In2Se5 (I4/m) / r2SCAN+rVV10 / electron effective mass m* 0.22 m_e
ZrAlSr2S5 (#36) / DFT (r2SCAN) / average QTAIM atomic volume of Sr 18.4 Å³ / average QTAIM atomic volume of Al 5.2 Å³ / average QTAIM atomic volume of Zr 14.0 Å³ / average QTAIM atomic volume of S 30.0 Å³
In3RhY2 (#25) / DFT (r2SCAN) / EFG Vzz (Rh) 11.0 ×10²¹ V/m² / ηQ(Rh) 0.40
InZr4N2 (#63) / DFT (r2SCAN) / average QTAIM atomic volume of Zr 15.3 Å³ / average QTAIM atomic volume of In 28.1 Å³ / average QTAIM atomic volume of N 13.4 Å³
FrKSe5 (Cm) / r2SCAN+rVV10 / mean atomic volume 32.2 Å³/atom
U3Na4S8 (#166) / r2SCAN+rVV10 / effective density of states in the valence band at 300 K 1.1e+21 per cm³ / energy separation to the next valence band of the same spin 0.00 eV / energy separation between the spin-up and spin-down valence-band maxima 1.72 eV
CoTl2Br4 (#11) / r2SCAN+U+rVV10 / E_form -0.83 eV atom⁻¹
Ga3RhLa (#63) / DFT (r2SCAN) / perceptual lightness L* 75 / a* (CIELAB colour) 4 / CIELAB b* (+ yellow, − blue) 2 / CIE 1976 a,b chroma 4
AuPd5Sc2 (#55) / DFT (r2SCAN) / absorption cross section per unit volume of a small sphere in water from 400 to 700 nm 8.1 μm²/μm³ / absorption cross section per unit volume of a small sphere in water from 700 to 1350 nm 1.9 μm²/μm³
Nd3TaO7 (Cmcm) / DFT (r2SCAN) / Pugh's ratio B/G 1.71 / longitudinal wave speed cL 5.73 km/s / transverse wave speed cT 3.28 km/s / average sound velocity 3.65 km/s / Debye temperature TD 447 K / κ_min 1.2 W/(m K)
Pu3BiK4O12 (#139) / DFT (r2SCAN) / electron effective mass m* 1.20 m_e
La2Au2SnGe (P3m1) / DFT (r2SCAN) / reflectivity for light of wavelength 450 nm 48 % / reflectivity for light of wavelength 550 nm 48 % / reflectivity for light of wavelength 633 nm 56 % / reflectivity for light of wavelength 650 nm 57 %
Al3PdRh2 (#123) / DFT (r2SCAN) / absorption cross section per unit volume of a small sphere in water from 400 to 700 nm 25 μm²/μm³ / absorption cross section per unit volume of a small sphere in water from 700 to 1350 nm 6.4 μm²/μm³
CrZnCa2N4 (#31) / DFT (r2SCAN) / average QTAIM atomic volume of Ca 12.4 Å³ / average QTAIM atomic volume of Zn 12.0 Å³ / average QTAIM atomic volume of Cr 7.7 Å³ / average QTAIM atomic volume of N 15.3 Å³
RhNiCaAs2 (#129) / DFT (r2SCAN) / B0 121 GPa
Al2PdRh (#123) / DFT (r2SCAN) / perceptual lightness L* 74 / a* (CIELAB colour) 2 / CIELAB b* (+ yellow, − blue) 19 / CIE 1976 a,b chroma 19
CuCoHfSc (#216) / DFT (r2SCAN) (remark: metallic, and in good metals electrons carry most of the heat) / Pugh's ratio B/G 2.13 / longitudinal wave speed cL 4.72 km/s / transverse wave speed cT 2.53 km/s / average sound velocity 2.83 km/s / Debye temperature TD 333 K / κ_min 0.85 W/(m K)
NH4Sb(PO4)F·H2O (#2) / r2SCAN+rVV10 / electron effective mass parallel to the layers 1.1 m_e / electron density-of-states effective mass 1.1 m_e / electron effective density of states (Nc) at 300 K 2.9e+19 per cm³ / CB1–CB2 separation 1.02 eV / hole effective mass mh* 1.3 m_e / in-plane hole effective mass 0.86 m_e
PtRhLaCa (#38) / DFT (r2SCAN) / density of states at the Fermi level 0.18 per eV per atom
CdAuEu (#62) / DFT (r2SCAN) / maximum spin moment within an atomic sphere 6.84 μB / stabilization energy of the best altermagnetic state over the best competing magnetic state -8.0 meV per magnetic atom
Co4CaP2 (#136) / DFT (r2SCAN) / crystallographic density Dx 6.34 g/cc
Y4SnSeS2 (P2/m) / DFT (r2SCAN) / normalized first moment of the occupied Se 4p projected density of states about EF -4.69 eV / number of electrons in occupied 3p states per S atom 4.7 / normalized first moment of the occupied S 3p projected density of states about EF -5.30 eV
VLa7O7Se5 (#63) / DFT (r2SCAN) / mean Bader charge on lanthanum atoms 2.03 e / mean Bader charge on vanadium atoms 1.63 e / mean Bader charge on oxygen atoms -1.35 e / mean Bader charge on selenium atoms -1.29 e
VSr3Br8 (#21) / r2SCAN+U+rVV10 / effective density of states in the valence band at 300 K 6.4e+20 per cm³ / energy separation to the next valence band of the same spin 0.00 eV / energy separation between the spin-up and spin-down valence-band maxima 1.54 eV
Ru2KO8 (#12) / DFT (r2SCAN) / E_form -0.95 eV atom⁻¹
Fe2YBa3O8 (#164) / DFT (r2SCAN) / average spin moment ms per Fe site including the moments it induces 4.48 μB
V2NbB4 (#71) / DFT (r2SCAN) / reflectivity for light of wavelength 450 nm 49 % / reflectivity for light of wavelength 550 nm 52 % / reflectivity for light of wavelength 633 nm 55 % / reflectivity for light of wavelength 650 nm 56 %
K2S2O7 (#15) / DFT (r2SCAN) / band gap pressure coefficient 127 meV/GPa / calculated band gap volume deformation potential -3.26 eV / calculated derivative of the smallest direct gap with respect to ln V -3.47 eV / bulk modulus B 25.8 GPa
MoCuO4 (#14) / r2SCAN shifted to the HSE06 gap / energy at which direct absorption first reaches 1 per micrometre 3.84 eV / calculated E_onset − Eg 0.07 eV / energy at which direct absorption first reaches 10 per micrometre 3.99 eV / α at 589 nm (direct transitions only) 0.00 per μm / maximum theoretical PV efficiency for a 0.5-micrometer-thick absorber (direct absorption only) 0.2 %
Cs4NaCe3Se8 (R-3m) / r2SCAN+rVV10 / mean atomic volume 33.6 Å³/atom
PtPd4Sb2 (#123) / DFT (r2SCAN) / absorptive part of the interband relative permittivity at 3 eV 12 / absorptive part of the interband relative permittivity at 5 eV 7.1
Al2Sr2GeO7 (#4) / DFT (r2SCAN) / elastic constant C44 67.4 GPa / elastic constant C55 43.5 GPa / elastic constant C66 41.2 GPa / elastic constant C15 0.6 GPa / elastic constant C25 -0.6 GPa / elastic constant C35 -0.7 GPa